- amorphous MoO3 with 4.1 OH per nm² (a model of molybdenum's native oxide), reaction O-H* + MoCl5 → O-MoCl4* + HCl at a full inhibitor layer of aniline (bound by aniline + OH* → C6H6N* + H2O; 2.7 per nm²), less one molecule per cell,, 1.46 nm² cell: optB88-vdW//r²SCAN+rVV10 (remark: not checked against measurements; from a constrained structure, not a true saddle; one patch of a glass that a learned potential made; the constraint may raise the top) energy of the transition state with respect to the separated reactants -0.84 eV, activation barrier from the adsorbed state 1.07 eV, ΔETS, inhibited minus uninhibited surface, each at its best site -0.40 eV
- sphalerite-type GaN with Si occupying 6.25% of the cation sublattice and compensating vacancies occupying 2.08% of it, stress-free, one quasi-random Ga44Si3N48 cell: r²SCAN+rVV10 (remark: not checked against measurements) energy referenced to the wurtzite polymorph 19.7 meV per formula unit
- Mg-substituted wurtzite ZnO (33.3% cation-site substitution), (0001) film at +1% biaxial strain, one quasi-random Zn32Mg16O48 cell, lowest unconstrained path found for polarization reversal in 48 formula units: HSE06 on r²SCAN+rVV10 geometries (remark: not checked against measurements) ferroelectric switching barrier 49.6 meV per formula unit
- rutile TiO2 [P42/mnm], Al on Ti's site, charge 0, spin 1/2, about C1 symmetry, nucleus: O with 2 Ti at 1.89 to 1.98 Å and 1 Al at 1.94 Å, 2.69 Å from the atom with the most spin: r²SCAN on HSE06 geometries (remark: in a test radical the isotropic part was over 25% off the all-electron value) Fermi contact hyperfine coupling a_iso of ¹⁷O -7.31 MHz, uniaxial hyperfine constant b of the oxygen-17 nucleus (A∥ = a + 2b) -5.97 MHz